{"formula": "N(CH3)4⁺-assisted Si–Ge cleavage by aqueous OH⁻ in the SiH2(GeH3)-GeH3 model of SiGe", "case": "3 further explicit waters, etchant at 1 mol/L, its parts already together, associative path", "xc": "ωB97M-V/SMD//B3LYP-D4", "remark": "this method missed its lab check; no saddle was found, so a constrained structure stands in for it", "Gibbs energy of the Si–Ge cleavage transition state (TS2) at 25 °C measured from the reactants at infinite separation [kJ mol⁻¹]": 20.6}
{"formula": "near-interface Si dangling-bond defect backed by one N and two C at nitrided SiO2 on 4H-SiC(11-20)", "case": "0.6 Å into the 4H-SiC from interface 1, total charge 0, reaction: Si-H → bare Si + H on a nearby anion", "xc": "HISS + transition-state theory with a kT/h prefactor", "remark": "one path at one site in one model; the same calculation in HSE06 missed its lab check", "log10 of the ZPE-corrected forward rate constant in s⁻¹ at 125 °C": -26.4, "log10 of the ZPE-corrected forward rate constant in s⁻¹ at 400 °C": -10.1}
{"formula": "gaseous In(NCO)2", "case": "name: bis(isocyanato)indium", "xc": "ωB97M-V//ωB97X-D3(BJ)", "change in cation energy upon geometry optimization from the neutral structure [eV]": -1.04, "anion relaxation energy (E_relaxed − E_neutral geometry) [eV]": -0.64}
{"formula": "outward nitrogen transport at the (110)-oriented molybdenum surface", "case": "the most weakly bound atom of an adsorbed layer of 5.3 N atoms/nm² (3 per cell), with the others left on the surface, from its most stable site 2.15 to 4.3 Å deep to that up to 2.15 Å deep", "xc": "rev-vdW-DF2 + harmonic transition-state theory", "remark": "not checked against measurements", "base-10 logarithm of the rate constant in s⁻¹ at 200 °C": -0.7, "base-10 logarithm of the rate constant in s⁻¹ at 300 °C": 1.7, "base-10 logarithm of the rate constant in s⁻¹ at 400 °C": 3.4}
{"formula": "bare C54-TiSi2(001)", "case": "tricarbonyl(trimethylenemethane)ruthenium adsorbed on a full inhibitor layer of acetic acid (bound by AcOH → C2H3O2* + H*; 3.2 per nm²), 1.57 nm² cell", "xc": "transition-state theory on optB88-vdW//r²SCAN+rVV10", "remark": "not checked against measurements; the slab has a lower form; with estimated vibrations", "base-10 logarithm of the rate constant for desorption of the intact molecule in s⁻¹ at 150 °C": 10.2, "base-10 logarithm of the rate constant for desorption of the intact molecule in s⁻¹ at 250 °C": 11.9, "base-10 logarithm of the rate constant for desorption of the intact molecule in s⁻¹ at 350 °C": 13.1}
{"formula": "baddeleyite-type hafnium(IV) oxide", "case": "Si_Hf-O_i associate, charge 0, at a 4-fold site of O, C1 symmetry, local vibrational mode: the highest of 2, mainly a stretch of O-O", "xc": "r²SCAN", "remark": "its lab check passed, but had no case like this", "harmonic ¹⁶O → ¹⁸O isotope shift for the defect O atom [1/cm]": -25.2, "isotopic shift in harmonic frequency on substituting ¹⁸O for ¹⁶O at a site 1.44 Å from the defect's O [1/cm]": -28.6}
{"formula": "a-InGaZnO (In:Ga:Zn = 2:1:2)", "case": "defect-free, quenched sample 4", "xc": "r²SCAN ΔSCF", "remark": "such values missed their lab check; a learned potential made the glass", "avg. O 1s − In 3d BE separation shift (sample minus In2O3 crystal) [eV]": 0.03, "avg. O 1s − Ga 2p BE separation shift (sample minus β-Ga2O3 crystal) [eV]": -0.43, "avg. O 1s − Zn 2p BE separation shift (sample minus ZnO crystal) [eV]": -0.49}
{"formula": "gas-phase reaction BMe3(OH2) → BMe3 + H2O", "xc": "ωB97M(2)//PBE0-D3(BJ)", "remark": "this method missed its lab check", "bond strength as the dissociation enthalpy at T = 298 K [kJ mol⁻¹]": 8.3}